DFT results

We ran r²SCAN+U on Cr3F7 (C2/m, monoclinic) and found that its formation energy is -2.81 eV per atom.
When Cs2Tl2Bi (I4/m, tetragonal) is calculated with PBE, the formation energy is -0.26 eV per atom.
We ran r²SCAN+U on CoHfF6 (R-3m, rhombohedral) and found that its formation energy is -3.42 eV per atom.
We ran r2SCAN on Lu2IrAl3 (P63/mmc, hexagonal) and found that its formation energy is -0.85 eV per atom.
We ran r2SCAN on InMo6S8 (R-3, rhombohedral) and found that its formation energy is -0.77 eV per atom.
When Li2AgF6 (P21/c, monoclinic) is calculated with r2SCAN, the formation energy is -1.98 eV per atom.
We ran r2SCAN on delafossite AgScO2 (R-3m, rhombohedral) and found that its formation energy is -2.50 eV per atom.
We ran PBE on CsLi2Sb (Pmmn, orthorhombic) and found that its formation energy is -0.58 eV per atom.
We ran r2SCAN on Mn2CuBe6 (P-3m1) (no spin) and found that its formation energy is -0.04 eV per atom.
We ran r²SCAN+rVV10 on Y6FeBi2 (P-62m, hexagonal) and found that its formation energy is -0.51 eV per atom.
We ran r²SCAN+rVV10 on RbCuZrS3 (P21/m, monoclinic) and found that its formation energy is -1.49 eV per atom.
We ran r2SCAN on Na4Cu6O5 (P-62c, hexagonal) and found that its formation energy is -0.93 eV per atom.
When Mg2NbN3 (Cmc21, orthorhombic) is calculated with r2SCAN, the formation energy is -1.20 eV per atom.
We ran r²SCAN+rVV10 on Tl4HgTeSe2 (Ibam, orthorhombic) and found that its formation energy is -0.36 eV per atom.
We ran vdW-DF-cx on As2Se2S (Cm, monoclinic) and found that its formation energy is -0.09 eV per atom.
We ran PBE0 on BaWO3(TeO3) (R3) and found that its formation energy is -1.95 eV per atom.